Calculated properties

- monoclinic SrRuN3 (space group P2/m): r2SCAN meta-GGA single-crystal elastic constant C11 211 GPa, single-crystal elastic constant C12 42.5 GPa, single-crystal elastic constant C13 79.1 GPa, single-crystal elastic constant C22 75.3 GPa, single-crystal elastic constant C23 35.4 GPa, single-crystal elastic constant C33 302 GPa
- monoclinic SrAgScSe3 (space group P2_1/m): r2SCAN meta-GGA single-crystal elastic constant C11 61.6 GPa, single-crystal elastic constant C12 28.3 GPa, single-crystal elastic constant C13 41.5 GPa, single-crystal elastic constant C22 106 GPa, single-crystal elastic constant C23 37.1 GPa, single-crystal elastic constant C33 86.3 GPa
- low-temperature NaTiSi2O6 pyroxene: r2SCAN+U single-crystal elastic constant C11 240 GPa, single-crystal elastic constant C12 65.4 GPa, single-crystal elastic constant C13 62.0 GPa, single-crystal elastic constant C22 212 GPa, single-crystal elastic constant C23 84.2 GPa, single-crystal elastic constant C33 202 GPa
- rhombohedral TbMo6Se8 (space group R-3): r2SCAN meta-GGA single-crystal elastic constant C11 111 GPa, single-crystal elastic constant C12 48.3 GPa, single-crystal elastic constant C13 56.8 GPa, single-crystal elastic constant C33 209 GPa, single-crystal elastic constant C44 46.4 GPa, single-crystal elastic constant C14 11.4 GPa
- CaMg9Au3 (space group C2/m): r2SCAN meta-GGA single-crystal elastic constant C44 45.8 GPa, single-crystal elastic constant C55 18.8 GPa, single-crystal elastic constant C66 23.8 GPa, single-crystal elastic constant C15 -3.3 GPa, single-crystal elastic constant C25 5.5 GPa, single-crystal elastic constant C35 3.5 GPa
- monoclinic NaPrP2S6 (space group P2_1/c): r2SCAN meta-GGA single-crystal elastic constant C44 23.7 GPa, single-crystal elastic constant C55 12.8 GPa, single-crystal elastic constant C66 15.5 GPa, single-crystal elastic constant C15 5.2 GPa, single-crystal elastic constant C25 -3.5 GPa, single-crystal elastic constant C35 -7.0 GPa
- Sr2YRuO6 (space group P21/c): r2SCAN meta-GGA single-crystal elastic constant C11 232 GPa, single-crystal elastic constant C12 129 GPa, single-crystal elastic constant C13 93.8 GPa, single-crystal elastic constant C22 233 GPa, single-crystal elastic constant C23 80.3 GPa, single-crystal elastic constant C33 278 GPa
- Ir2PtZn4 (space group Cmmm): r2SCAN meta-GGA single-crystal elastic constant C44 38.2 GPa, single-crystal elastic constant C55 78.3 GPa, single-crystal elastic constant C66 97.8 GPa